## cubic diamond (C), O–N defect pair (O_C–N_C), charge 0, spin 1/2, about Cs symmetry, nucleus: C with 4 C at 1.54 to 1.55 Å, 2.51 Å from the atom with the most spin, mean of 2 alike
HSE06 hybrid DFT results
isotropic ¹³C hyperfine coupling a: 15.0 MHz
axial ¹³C hyperfine coupling b (A∥ = a + 2b): 1.45 MHz
net spin on the atom (in its Voronoi cell): 0.011 electrons
net s spin on the atom (in its PAW sphere): 0.002 electrons
net p spin on the atom (in its PAW sphere): 0.006 electrons

## 4H-SiC, H–Ti defect pair (Hᵢ–Ti_Si), 4H polytype, charge 0, spin 1/2, on the quasi-cubic site of Si, about Cs symmetry, nucleus: C with 3 Si at 1.84 Å and 1 Ti at 2.09 Å, 2.09 Å from the atom with the most spin
r2SCAN on HSE06 geometries results
remark: this charge is never the stable one; in a test radical the isotropic part was over 25% off the all-electron value
isotropic ¹³C hyperfine coupling a: -5.05 MHz
axial ¹³C hyperfine coupling b (A∥ = a + 2b): 2.55 MHz

## monoclinic ZrO₂, Ti–C defect pair (Ti_Zr–C_O), charge +1, spin 1/2, on the O site with 3 Zr at a mean 2.09 Å, about C1 symmetry, nucleus: C with 1 O at 1.37 Å, 1 Ti at 1.97 Å and 2 Zr at 2.39 to 2.69 Å, part of the defect and with the most spin
r2SCAN on HSE06 geometries results
remark: this charge is never the stable one; in a test radical the isotropic part was over 25% off the all-electron value
isotropic ¹³C hyperfine coupling a: 115 MHz
axial ¹³C hyperfine coupling b (A∥ = a + 2b): 54.5 MHz

## HfZrO4 in Pc, C on O's site next to Y on Zr's site, polar orthorhombic phase, Hf and Zr in alternate (001) planes, charge 0, spin 1/2, on the O site with 2 Hf and 1 Zr at a mean 2.11 Å, about C1 symmetry, nucleus: C with 1 O at 1.42 Å, 2 Hf at 2.17 to 2.21 Å, 1 Y at 2.52 Å and 1 Zr at 2.73 Å, part of the defect and with the most spin
PBEsol on HSE06 geometries results
remark: this charge is never the stable one
isotropic ¹³C hyperfine coupling a: 35.2 MHz
axial ¹³C hyperfine coupling b (A∥ = a + 2b): 54.0 MHz
net spin on the atom (in its Voronoi cell): 0.589 electrons

## c-BN, vacancy–C defect pair (V_N–C_N), charge -1, spin 1/2, about Cs symmetry, nucleus: C with 4 B at 1.56 to 1.59 Å, part of the defect, 3.86 Å from the atom with the most spin
r2SCAN on HSE06 geometries results
remark: in a test radical the isotropic part was over 25% off the all-electron value
isotropic ¹³C hyperfine coupling a: -3.88 MHz
axial ¹³C hyperfine coupling b (A∥ = a + 2b): 0.71 MHz

## baddeleyite-type HfO₂, Si–C defect pair (Si_Hf–C_O), charge -1, spin 1/2, on the O site with 4 Hf at a mean 2.20 Å, about C1 symmetry, nucleus: C with 1 Si at 1.85 Å and 3 Hf at 2.33 to 2.51 Å, part of the defect and with the most spin
r2SCAN on HSE06 geometries results
remark: this charge is never the stable one; in a test radical the isotropic part was over 25% off the all-electron value
isotropic ¹³C hyperfine coupling a: 106 MHz
axial ¹³C hyperfine coupling b (A∥ = a + 2b): 61.0 MHz